DFT results

| Crystal | Symmetry | Case | Functional | Remark | Result | expt. |
|---|---|---|---|---|---|---|
| Au$_{2}$BeF$_{4}$ | I$\bar{4}$2m, #121 | - | r²SCAN | - | density 7.890 g/cm³; mean distance to the nearest neighbour 1.809 Å; lattice constant a 6.060 Å; lattice constant c 5.489 Å; mean distance from the Au site to its 4 nearest neighbours 2.442 Å | - |
| MnO$_{8}$Pb$_{3}$ | R$\bar{3}$m, #166 | - | rev-vdW-DF2 | - | density 8.415 g/cm³; mean distance to the nearest neighbour 2.048 Å; lattice constant a 6.641 Å; lattice constant c 12.47 Å; mean distance from the Pb site to its 6 nearest neighbours 2.230 Å | - |
| Nb$_{2}$O$_{8}$W | Cm, #8 | - | PBEsol | - | density 5.370 g/cm³; mean distance to the nearest neighbour 1.848 Å; lattice constant a 21.04 Å; lattice constant b 3.803 Å; lattice constant c 3.847 Å; β of the conventional cell 90.23 ° | - |
| UNi2Ge2 | I4/mmm | - | PBEsol | not the ground state | density 10.81 g/cm³; mean distance to the nearest neighbour 2.476 Å; lattice constant a 3.996 Å; lattice constant c 9.634 Å; mean distance from the Ni site to its 4 nearest neighbours 2.327 Å | a = 4.095, c = 9.478 Å (ThCr2Si2 type) |
| PdPtSSe$_{3}$ | P1, #1 | - | r2SCAN+D3(BJ) | - | density 7.304 g/cm³; mean distance to the nearest neighbour 2.445 Å; lattice constant a 6.023 Å; lattice constant b 7.277 Å; lattice constant c 7.280 Å | - |
| ordered Mg$_{0.4}$Zn$_{0.6}$S$_{0.2}$Te$_{0.8}$ | R3m, #160 | - | r²SCAN | - | density 4.567 g/cm³; mean distance to the nearest neighbour 2.586 Å; lattice constant a 4.310 Å; lattice constant c 53.38 Å; mean distance from the Mg site to its 4 nearest neighbours 2.738 Å | - |
| AgScSe$_{2}$ | P4$_{2}$/m, #84 | - | HSE06 | - | density 3.844 g/cm³; mean distance to the nearest neighbour 2.521 Å; lattice constant a 6.262 Å; lattice constant c 6.848 Å; mean distance from the Sc site to its 4 nearest neighbours 2.589 Å | AgScSe2 (orthorhombic, AgErSe2 type, P212121): density = 5.33 g/cm³ (X-ray density) |
| ordered In$_{0.2}$Al$_{0.8}$As$_{0.2}$P$_{0.2}$Sb$_{0.6}$ | P1, #1 | P1 chemical order, 80% hetero-pairs | HSE06 | - | density 4.289 g/cm³; mean distance to the nearest neighbour 2.528 Å; lattice constant a 7.308 Å; lattice constant b 8.477 Å; lattice constant c 9.497 Å | - |